Simulation summary

## intermetallic Sr3Pd3Zn2 (space group Cmcm, #63)
r²SCAN results
imaginary dielectric function ε2 (interband only) at 0.5 eV: 68
imaginary dielectric function ε2 (interband only) at 0.75 eV: 50
imaginary dielectric function ε2 (interband only) at 1 eV: 28
imaginary dielectric function ε2 (interband only) at 1.25 eV: 21
imaginary dielectric function ε2 (interband only) at 1.5 eV: 20
imaginary dielectric function ε2 (interband only) at 2 eV: 13

## LaCu2Si (lanthanum copper silicide) (space group P63/mmc, #194)
r²SCAN results
imaginary dielectric function ε2 (interband only) at 0.5 eV: 32
imaginary dielectric function ε2 (interband only) at 0.75 eV: 20
imaginary dielectric function ε2 (interband only) at 1 eV: 34
imaginary dielectric function ε2 (interband only) at 1.25 eV: 29
imaginary dielectric function ε2 (interband only) at 1.5 eV: 20
imaginary dielectric function ε2 (interband only) at 2 eV: 14

## Mg2Pt5Si (space group Pbam)
r²SCAN results
imaginary dielectric function ε2 (interband only) at 0.5 eV: 27
imaginary dielectric function ε2 (interband only) at 0.75 eV: 40
imaginary dielectric function ε2 (interband only) at 1 eV: 45
imaginary dielectric function ε2 (interband only) at 1.25 eV: 50
imaginary dielectric function ε2 (interband only) at 1.5 eV: 49
imaginary dielectric function ε2 (interband only) at 2 eV: 30

## intermetallic BaPdAgAu (space group R3m, #160)
r²SCAN results
imaginary dielectric function ε2 (interband only) at 0.5 eV: 61
imaginary dielectric function ε2 (interband only) at 0.75 eV: 18
imaginary dielectric function ε2 (interband only) at 1 eV: 9.9
imaginary dielectric function ε2 (interband only) at 1.25 eV: 7.8
imaginary dielectric function ε2 (interband only) at 1.5 eV: 7.7
imaginary dielectric function ε2 (interband only) at 2 eV: 7.2

## intermetallic Fe2Rh4ZnGa (space group P4/mmm, #123)
r²SCAN results
imaginary dielectric function ε2 (interband only) at 3 eV: 20
imaginary dielectric function ε2 (interband only) at 5 eV: 6.5

## BaPd4Ge4 (space group I4/m)
r²SCAN results
imaginary dielectric function ε2 (interband only) at 3 eV: 9.7
imaginary dielectric function ε2 (interband only) at 5 eV: 6.6

## CeIr2Ge2 (space group P4/nmm)
r²SCAN results
imaginary dielectric function ε2 (interband only) at 3 eV: 11
imaginary dielectric function ε2 (interband only) at 5 eV: 8.9

## intermetallic MnNiCuIn (space group F-43m, #216)
r²SCAN results
imaginary dielectric function ε2 (interband only) at 3 eV: 11
imaginary dielectric function ε2 (interband only) at 5 eV: 7.7

## Ca3ScGa4 (space group P4/mmm)
r²SCAN results
imaginary dielectric function ε2 (interband only) at 3 eV: 10
imaginary dielectric function ε2 (interband only) at 5 eV: 5.7

## GdPd2In (space group Fm-3m)
r²SCAN results
imaginary dielectric function ε2 (interband only) at 0.5 eV: 88
imaginary dielectric function ε2 (interband only) at 0.75 eV: 52
imaginary dielectric function ε2 (interband only) at 1 eV: 23
imaginary dielectric function ε2 (interband only) at 1.25 eV: 10
imaginary dielectric function ε2 (interband only) at 1.5 eV: 5.6
imaginary dielectric function ε2 (interband only) at 2 eV: 4.3

## ordered TiSe0.5S1.5 (space group R-3m, #166)
r²SCAN+rVV10 results
imaginary dielectric function ε2 (interband only) at 0.5 eV: 4.7
imaginary dielectric function ε2 (interband only) at 0.75 eV: 9.7
imaginary dielectric function ε2 (interband only) at 1 eV: 8.6
imaginary dielectric function ε2 (interband only) at 1.25 eV: 9.5
imaginary dielectric function ε2 (interband only) at 1.5 eV: 14
imaginary dielectric function ε2 (interband only) at 2 eV: 15

## intermetallic MnIrPtGa (space group I-4m2, #119)
r²SCAN results
imaginary dielectric function ε2 (interband only) at 0.5 eV: 4.4
imaginary dielectric function ε2 (interband only) at 0.75 eV: 13
imaginary dielectric function ε2 (interband only) at 1 eV: 44
imaginary dielectric function ε2 (interband only) at 1.25 eV: 50
imaginary dielectric function ε2 (interband only) at 1.5 eV: 30
imaginary dielectric function ε2 (interband only) at 2 eV: 30

## Mg2RhIr (space group Cm)
r²SCAN results
imaginary dielectric function ε2 (interband only) at 0.5 eV: 25
imaginary dielectric function ε2 (interband only) at 0.75 eV: 24
imaginary dielectric function ε2 (interband only) at 1 eV: 23
imaginary dielectric function ε2 (interband only) at 1.25 eV: 23
imaginary dielectric function ε2 (interband only) at 1.5 eV: 28
imaginary dielectric function ε2 (interband only) at 2 eV: 27

## intermetallic ScRh4Zn8 (space group I4/mmm, #139)
r²SCAN results
imaginary dielectric function ε2 (interband only) at 0.5 eV: 78
imaginary dielectric function ε2 (interband only) at 0.75 eV: 28
imaginary dielectric function ε2 (interband only) at 1 eV: 23
imaginary dielectric function ε2 (interband only) at 1.25 eV: 17
imaginary dielectric function ε2 (interband only) at 1.5 eV: 12
imaginary dielectric function ε2 (interband only) at 2 eV: 9.8

## La3Mg2Al (space group P-3m1)
r²SCAN results
imaginary dielectric function ε2 (interband only) at 3 eV: 12
imaginary dielectric function ε2 (interband only) at 5 eV: 3.6

## MgIn4SnSe8 (magnesium indium tin selenide) (space group R3m, #160)
r²SCAN+rVV10 results
imaginary dielectric function ε2 (interband only) at 3 eV: 4.8
imaginary dielectric function ε2 (interband only) at 5 eV: 11

## Zr3CTe3 (space group P21/m, #11)
r²SCAN results
imaginary dielectric function ε2 (interband only) at 0.5 eV: 24
imaginary dielectric function ε2 (interband only) at 0.75 eV: 15
imaginary dielectric function ε2 (interband only) at 1 eV: 13
imaginary dielectric function ε2 (interband only) at 1.25 eV: 14
imaginary dielectric function ε2 (interband only) at 1.5 eV: 14
imaginary dielectric function ε2 (interband only) at 2 eV: 12

## SrAuSn (space group C2/m)
r²SCAN results
imaginary dielectric function ε2 (interband only) at 0.5 eV: 19
imaginary dielectric function ε2 (interband only) at 0.75 eV: 21
imaginary dielectric function ε2 (interband only) at 1 eV: 23
imaginary dielectric function ε2 (interband only) at 1.25 eV: 20
imaginary dielectric function ε2 (interband only) at 1.5 eV: 17
imaginary dielectric function ε2 (interband only) at 2 eV: 19

## intermetallic Sr2PdAg3Sn4 (space group P-4m2, #115)
r²SCAN results
imaginary dielectric function ε2 (interband only) at 0.5 eV: 58
imaginary dielectric function ε2 (interband only) at 0.75 eV: 36
imaginary dielectric function ε2 (interband only) at 1 eV: 35
imaginary dielectric function ε2 (interband only) at 1.25 eV: 17
imaginary dielectric function ε2 (interband only) at 1.5 eV: 14
imaginary dielectric function ε2 (interband only) at 2 eV: 7.2

## intermetallic Sc6Pd2In (space group Immm, #71)
r²SCAN results
imaginary dielectric function ε2 (interband only) at 3 eV: 9.1
imaginary dielectric function ε2 (interband only) at 5 eV: 7.8

## intermetallic Zr6CoRh (space group I4/mmm, #139)
r²SCAN results
imaginary dielectric function ε2 (interband only) at 3 eV: 15
imaginary dielectric function ε2 (interband only) at 5 eV: 10

## In3SbTe2 (space group P-3m1, #164)
r²SCAN+rVV10 results
imaginary dielectric function ε2 (interband only) at 3 eV: 16
imaginary dielectric function ε2 (interband only) at 5 eV: 6.3

## intermetallic Mg3In2Sn (space group P4/mmm, #123)
r²SCAN results
imaginary dielectric function ε2 (interband only) at 0.5 eV: 49
imaginary dielectric function ε2 (interband only) at 0.75 eV: 24
imaginary dielectric function ε2 (interband only) at 1 eV: 28
imaginary dielectric function ε2 (interband only) at 1.25 eV: 23
imaginary dielectric function ε2 (interband only) at 1.5 eV: 11
imaginary dielectric function ε2 (interband only) at 2 eV: 38

## intermetallic LaGa2 (space group I41/amd, #141)
r²SCAN results
imaginary dielectric function ε2 (interband only) at 0.5 eV: 23
imaginary dielectric function ε2 (interband only) at 0.75 eV: 15
imaginary dielectric function ε2 (interband only) at 1 eV: 14
imaginary dielectric function ε2 (interband only) at 1.25 eV: 13
imaginary dielectric function ε2 (interband only) at 1.5 eV: 15
imaginary dielectric function ε2 (interband only) at 2 eV: 18